First-principles data

## TaTe2(20-1)/WSe2(0001)
r2SCAN+rVV10 results
remark: this method failed a lab check: work of separation
work of separation: 0.30 J/m²

## WB2(10-12)/Ba2TiO4(001)
r2SCAN+rVV10 results
remark: this method failed a lab check: work of separation
work of separation: 1.57 J/m²

## Li(110) on W-ended WC(0001) (tungsten carbide structure)
r2SCAN+rVV10 results
work of separation: 2.18 J/m²
work of adhesion (at most twice the metal's surface energy): 1.10 J/m²
contact angle: 0 degrees
spacing: 2.45 Å

## CdZnTe2(100) [zincblende (110)]/CuInTe2(110)
r2SCAN+rVV10 results
work of separation: 0.85 J/m²
shortest distance across: 2.56 Å
interface dipole: 0.01 eV

## P4/nmm BiOF(001) on Fm-3m NaI(110)
r2SCAN+rVV10 results
work of separation: 0.40 J/m²
shortest distance across: 2.23 Å
interface dipole: -0.21 eV

## Ba4Sb2O(001)/Tm2O2S(01-11)
r2SCAN+rVV10 results
work of separation: 0.45 J/m²
shortest distance across: 3.01 Å
interface dipole: -0.53 eV

## TaN(10-10) [P-6m2]/Dy2O3(110)
r2SCAN+rVV10 results
remark: this method failed a lab check: work of separation
work of separation: 1.42 J/m²

## F-43m GaAs(110) on I-42d ZnGeAs2(110)
r2SCAN+rVV10 results
work of separation: 1.68 J/m²
shortest distance across: 2.41 Å
interface dipole: -0.08 eV